time-dependent LDA run on Li3P [No. 191] finished: main peak position of the TDDFT energy-loss function = 12.2 eV